Compound	Symmetry	Case	Method	Remark	Result
VNi5(110)	C2/m, No. 12	film thickness 12.5 Å	LDA	-	near-Fermi-level density of states (DOS, window half-width ≈ 0.2 eV) 1.081 states/eV per atom
TaMn4Al3	P4/mmm	(110) surface, 10.6 Å film	PBEsol	-	near-Fermi-level density of states (DOS, window half-width ≈ 0.2 eV) 0.827 states/eV per atom; spin polarization near EF -51.91 %; largest local spin magnetic moment μ_spin 2.760 Bohr magnetons
SrMg2InSn	I4mm, No. 107	-	r²SCAN+SOC	-	near-Fermi-level density of states (DOS, window half-width ≈ 0.2 eV) 0.232 states/eV per atom
MgRuO4	P2/c	(001) surface, 7.6 Å film	BEEF-vdW	-	near-Fermi-level density of states (DOS, window half-width ≈ 0.2 eV) 0.581 states/eV per atom
PtPb2(100)	I4/mcm, No. 140	film thickness 7.0 Å	r²SCAN+SOC	doubtful	near-Fermi-level density of states (DOS, window half-width ≈ 0.2 eV) 0.428 states/eV per atom
Sc3ZrPd2(110)	P4/mmm, No. 123	film thickness 9.3 Å	r2SCAN	doubtful	near-Fermi-level density of states (DOS, window half-width ≈ 0.2 eV) 0.744 states/eV per atom
VNi2Zn(110)	P4/mmm, No. 123	film thickness 5.4 Å	HSE06	-	near-Fermi-level density of states (DOS, window half-width ≈ 0.2 eV) 0.480 states/eV per atom
TaCu(100)	P4/nmm, No. 129	film thickness 11.1 Å	HSE06	-	near-Fermi-level density of states (DOS, window half-width ≈ 0.2 eV) 0.611 states/eV per atom
Sc2W2C3(001)	C2/m, No. 12	film thickness 5.2 Å	HSE06	-	near-Fermi-level density of states (DOS, window half-width ≈ 0.2 eV) 0.348 states/eV per atom
Sc5ZrP6(010)	C2/m, No. 12	film thickness 5.6 Å	BEEF-vdW	-	near-Fermi-level density of states (DOS, window half-width ≈ 0.2 eV) 0.499 states/eV per atom
Sc2InSe(11-20)	R-3m, No. 166	film thickness 5.4 Å	LDA	-	near-Fermi-level density of states (DOS, window half-width ≈ 0.2 eV) 0.887 states/eV per atom
Hf3Mo2Pd(010)	Cmmm, No. 65	film thickness 6.9 Å	HISS	-	near-Fermi-level density of states (DOS, window half-width ≈ 0.2 eV) 0.736 states/eV per atom
InGaNAs	P3m1, No. 156	-	WC	-	near-Fermi-level density of states (DOS, window half-width ≈ 0.2 eV) 0.102 states/eV per atom
CoAgCu2	R3m	(11-20) surface, 6.5 Å film	HSE06	-	near-Fermi-level density of states (DOS, window half-width ≈ 0.2 eV) 0.253 states/eV per atom; spin polarization near EF -9.44 %; largest local spin magnetic moment μ_spin 2.072 Bohr magnetons
PdAuCuSn2(11-20)	P3m1, No. 156	film thickness 8.8 Å	r²SCAN+SOC	-	near-Fermi-level density of states (DOS, window half-width ≈ 0.2 eV) 0.366 states/eV per atom
NaCl-type plutonium telluride(110)	-	film thickness 4.3 Å	mBEEF	-	near-Fermi-level density of states (DOS, window half-width ≈ 0.2 eV) 3.856 states/eV per atom; spin polarization near EF 100 %; largest local spin magnetic moment μ_spin 5.791 Bohr magnetons